DFT results

HISS gives the La_Zr–V_O center in ordered Hf₀.₅Zr₀.₅O₂ (Pc, #7) (on the O site with 1 Hf + 2 Zr neighbours at a mean 2.11 Å, net spin 0 μB at charge +1 and 1 μB at charge 0) (remark: such values missed their lab check) a relaxation energy (charge +1, from the geometry of charge 0) of 1.19 eV, a Huang Rhys factor (charge +1, from the geometry of charge 0) of 35, an effective phonon energy (charge +1, along the +1/0 configuration coordinate) of 29 meV, a relaxation energy (charge 0, from the geometry of charge +1) of 1.22 eV, a Huang Rhys factor (charge 0, from the geometry of charge +1) of 34 and an effective phonon energy (charge 0, along the +1/0 configuration coordinate) of 31 meV.
HSE06 gives the V_O–V_O center in quartz (silica) (P3₂21, #154) (net spin 1 μB at charge +1 and 0 μB at charge 0, in a metastable form at charge +1) (remark: one charge is never the lowest (negative U); such values missed their lab check) a relaxation energy (charge +1, from the geometry of charge 0) of 1.49 eV, a Huang Rhys factor (charge +1, from the geometry of charge 0) of 32, an effective phonon energy (charge +1, along the +1/0 configuration coordinate) of 40 meV, a relaxation energy (charge 0, from the geometry of charge +1) of 2.24 eV, a Huang Rhys factor (charge 0, from the geometry of charge +1) of 36 and an effective phonon energy (charge 0, along the +1/0 configuration coordinate) of 58 meV.
HISS gives the Ba_Hf–Hᵢ center in monoclinic hafnium oxide (P2₁/c, #14) (net spin 0 μB at charge +1 and 1 μB at charge 0) (remark: a lower electronic state was found; one charge is never the lowest (negative U); such values missed their lab check) a relaxation energy (charge +1, from the geometry of charge 0) of 2.81 eV, a Huang Rhys factor (charge +1, from the geometry of charge 0) of 54, an effective phonon energy (charge +1, along the +1/0 configuration coordinate) of 50 meV, a relaxation energy (charge 0, from the geometry of charge +1) of 4.41 eV, a Huang Rhys factor (charge 0, from the geometry of charge +1) of 130 and an effective phonon energy (charge 0, along the +1/0 configuration coordinate) of 32 meV.
r²SCAN predicts that the S_C–Cᵢ center in 4H-silicon carbide (on the quasi-cubic site of C, net spin 1 μB at charge +3 and 0 μB at charge +2, in a metastable form at charge +2) (remark: the pair isn't bound at some charges; such values missed their lab check) has a relaxation energy (charge +3, from the geometry of charge +2) of 0.78 eV, a Huang Rhys factor (charge +3, from the geometry of charge +2) of 20, an effective phonon energy (charge +3, along the +3/+2 configuration coordinate) of 35 meV, a relaxation energy (charge +2, from the geometry of charge +3) of 0.69 eV, a Huang Rhys factor (charge +2, from the geometry of charge +3) of 12 and an effective phonon energy (charge +2, along the +3/+2 configuration coordinate) of 51 meV.
r²SCAN predicts that Wᵢ in alpha-alumina (R3̄c, #167) (net spin 0 μB at charge 0 and 1 μB at charge -1) (remark: a lower electronic state was found; one charge is never the lowest (negative U); such values missed their lab check) has a relaxation energy (charge 0, from the geometry of charge -1) of 3.00 eV.
r²SCAN predicts that the Au_Si–Crᵢ center in c-silicon (net spin 3 μB at charge 0 and 4 μB at charge -1) (remark: one charge would lose its carrier to a band; such values missed their lab check) has a relaxation energy (charge 0, from the geometry of charge -1) of 0.08 eV, a Huang Rhys factor (charge 0, from the geometry of charge -1) of 5.0, an effective phonon energy (charge 0, along the 0/-1 configuration coordinate) of 16 meV, a relaxation energy (charge -1, from the geometry of charge 0) of 0.05 eV, a Huang Rhys factor (charge -1, from the geometry of charge 0) of 3.3 and an effective phonon energy (charge -1, along the 0/-1 configuration coordinate) of 15 meV.
r²SCAN predicts that Sn_Zr in monoclinic zirconia (P2₁/c, #14) (net spin 0 μB at charge 0 and 1 μB at charge -1) (remark: one charge is never the lowest (negative U); such values missed their lab check) has a relaxation energy (charge 0, from the geometry of charge -1) of 1.05 eV, a Huang Rhys factor (charge 0, from the geometry of charge -1) of 18, an effective phonon energy (charge 0, along the 0/-1 configuration coordinate) of 52 meV and an effective phonon energy (charge -1, along the 0/-1 configuration coordinate) of 38 meV.
DD-r²SCAN gives the V_Ga–Hᵢ center in monoclinic gallium oxide (on the Ga site with 4 O neighbours at a mean 1.84 Å, net spin 2 μB at charge 0 and 1 μB at charge -1, in a metastable form at charge 0) (remark: one charge is never the lowest (negative U); the spin is unsure; such values missed their lab check) a relaxation energy (charge 0, from the geometry of charge -1) of 1.24 eV, a Huang Rhys factor (charge 0, from the geometry of charge -1) of 30, an effective phonon energy (charge 0, along the 0/-1 configuration coordinate) of 35 meV, a relaxation energy (charge -1, from the geometry of charge 0) of 1.59 eV, a Huang Rhys factor (charge -1, from the geometry of charge 0) of 37 and an effective phonon energy (charge -1, along the 0/-1 configuration coordinate) of 39 meV.
HISS predicts that the Oᵢ–Oᵢ center in β-silicon nitride (net spin 0 μB at charge 0 and 1 μB at charge -1, in a metastable form at charge -1) (remark: a lower electronic state was found; such values missed their lab check) has a relaxation energy (charge 0, from the geometry of charge -1) of 1.46 eV, a Huang Rhys factor (charge 0, from the geometry of charge -1) of 31, an effective phonon energy (charge 0, along the 0/-1 configuration coordinate) of 43 meV, a relaxation energy (charge -1, from the geometry of charge 0) of 1.45 eV, a Huang Rhys factor (charge -1, from the geometry of charge 0) of 29 and an effective phonon energy (charge -1, along the 0/-1 configuration coordinate) of 46 meV.